Computed values

When isolated Ir_ad on Ni(111) (biaxial tension, ε = 1.5%) is calculated with transition-state theory on RPBE (remark: not checked against measurements; only a scale, as the barrier is under 3 kT), the rate per path of hopping in the easiest direction (25 °C) is 1.1e+11 s⁻¹, the rate per path of hopping in the easiest direction (100 °C) is 2e+11 s⁻¹, the rate per path of hopping in the easiest direction (250 °C) is 3.8e+11 s⁻¹ and the rate per path of hopping in the easiest direction (400 °C) is 5.5e+11 s⁻¹.
When amorphous Ru24Mo36N40 (melt-quenched) is calculated with DFT-PBEsol (remark: a learned potential made the glass), the typical distance from Ru to the nearest Ru is 2.61 Å, the typical distance from Ru to the nearest Mo is 2.61 Å, the typical distance from Ru to the nearest N is 2.01 Å, the typical distance from Mo to the nearest Mo is 2.75 Å, the typical distance from Mo to the nearest N is 1.99 Å and the typical distance from N to the nearest N is 2.66 Å.
We ran rev-vdW-DF2 on a single tantalum adatom on a bare RuAl(110) surface (remark: the same calculation in r2SCAN+rVV10 missed its lab check on metal adatoms) and found that its adsorption energy from the free atom (negative if bound) is -7.604 eV.
We ran HSE06+D3(BJ) on a regular Al-O bond near the interface of amorphous Al<sub>2</sub>O<sub>3</sub> on SnO(001) (1.5 Å into the amorphous Al2O3 from interface 1, total charge 0, reaction: Al-O + H2 → Al-H + H-O) (remark: one path at one site in one model; not checked against measurements) and found that its forward barrier is 0.39 eV, its reverse barrier is 0.63 eV and its reaction energy (final less initial state) is -0.24 eV.
We ran DFT-r2SCAN on an O atom (neighbours Ga at 1.84 Å (which has 4 O), Zn at 1.92 Å (4 O), Zn at 2.04 Å (4 O), Zn at 2.39 Å (4 O); 2.91 Å from the defect) at an O vacancy holding one H (charge -1; as H on metal; the missing O was bonded to 1 In, 1 Ga and 1 Zn; nearest metals Ga at 1.5 Å, Zn at 1.9 Å, In at 2.0 Å, Zn at 3.4 Å and Zn at 3.7 Å) in amorphous indium gallium zinc oxide with an atomic ratio of In:Ga:Zn = 2:1:2 (remark: such values missed their lab check; a learned potential made the glass; it may ionize in a larger cell; metals trap two of the electrons, and in HSE06 such forms are almost never as stable as charge +1) and found that its quadrupole coupling C_Q of ¹⁷O is -3.60 MHz and its field-gradient asymmetry η is 0.42.
When one H2 molecule in As<sub>2</sub>Se<sub>3</sub> glass (lowest-energy site in one cell, centered 2.9 Å from the nearest atom of the pristine glass, shortest contact H–Se 2.87 Å) is calculated with PBE0-D3(BJ) on r2SCAN+rVV10 geometries (remark: not checked against measurements; a learned potential made the glass), the solution energy (from the free gas, negative if bound) is -0.13 eV.
We ran LAK on r2SCAN geometries on an O atom (bonded to 1 In and 4 Zn; 3.10 Å from the defect) at an O vacancy (charge 0; the missing O was bonded to 2 In and 1 Zn; nearest metals In at 2.0 Å, Zn at 2.3 Å, In at 2.6 Å, Zn at 2.6 Å and In at 3.0 Å) in amorphous indium gallium zinc oxide with an atomic ratio of In:Ga:Zn = 2:1:3 (remark: such values missed their lab check; a learned potential made the glass; it may ionize in a larger cell) and found that its quadrupole coupling C_Q of ¹⁷O is -1.63 MHz.
When the reaction Si-H* + AlMe3 → Si-AlMe2* + CH4 (ligand exchange on a hydrogen-ended surface) on 4H-SiC(0001) with 1 ML H (one per top Si) (0.98 nm² supercell) is calculated with r2SCAN+rVV10 (remark: not checked against measurements; on the hexagonally stacked one of this polytype's two terraces), the adsorption energy before reaction (negative if bound) is -0.39 eV, the reaction energy (from the separated reactants to the separated products) is -0.28 eV, the reaction energy (from the separated reactants to the adsorbed products, before desorption) is -0.43 eV and the desorption energy of the gaseous product is 0.15 eV.
We ran r2SCAN+rVV10 on a top Zn atom (originally bonded to 5 F) carrying 2 CH3 (the surface has 2 F fewer) on ZnF<sub>2</sub>(101) facet (1.32 nm² surface cell) (remark: a state may be metastable) and found that its Bader charge of the Zn atom is 0.95 e, its total Bader charge of the ligands is -0.73 e, its outward displacement of the Zn atom is 1.17 Å, its length of the Zn atom's shortest bond to the surface is 2.31 Å and its number of the Zn atom's remaining bonds to the surface is 1.
We ran DFT-PBEsol on substitutional In on the Pd site at the 1/2⟨110⟩ edge dislocation in palladium in Fm-3m (Burgers vector b = 1/2⟨110⟩, ξ = ⟨112⟩, glide on (111), linear defect density of 1 per 9.5 Å) and found that its distance from In to its nearest atom (at the core) is 2.72 Å, its Löwdin charge of In (at the core) is -0.54 e, its distance of its best site from the core's centre is 3.5 Å and its excess Voronoi volume of its best site in the clean core is 3.8 %.
We ran r2SCAN+rVV10 on r2SCAN geometries on one impact of a neutral 50 eV Ar atom on rearranged amorphous SiO<sub>2</sub> with F (incident at 30° from the normal, on a line that passes 1.22 Å from F at the top and 0.88 Å from O 3.1 Å below the top, slab at 0 K, at the moment of the greatest force on the projectile) (remark: not checked against measurements; one trajectory, not a mean; a learned potential made the glass) and found that its potential energy (relative to the slab at rest and the projectile far away) is 21.29 eV.
We ran LAK with a full core hole on r2SCAN geometries on an O atom (neighbours Ga at 1.85 Å (which has 4 O), Zn at 1.91 Å (4 O), In at 2.16 Å (5 O); 1.68 Å from the defect) at an O vacancy (charge +2; the missing O was bonded to 1 In, 1 Ga and 2 Zn; nearest metals Zn at 1.9 Å, Ga at 2.0 Å, Zn at 2.4 Å, In at 2.5 Å and Ga at 3.2 Å) in amorphous InGaZnO4 (1 eV broadening, energy scale calibrated to ZnO's measured peak) (remark: such values missed their lab check; a learned potential made the glass) and found that its onset of the O K-edge absorption (where the cross-section reaches 0.25 Mb) is 531.84 eV, its centroid of the O K-edge absorption (over 528 to 548 eV) is 538.66 eV, its peak energy of the O K-edge absorption (1st of 3 peaks) is 533.6 eV, its peak energy of the O K-edge absorption (2nd of 3 peaks) is 536.7 eV and its peak energy of the O K-edge absorption (3rd of 3 peaks) is 547.1 eV.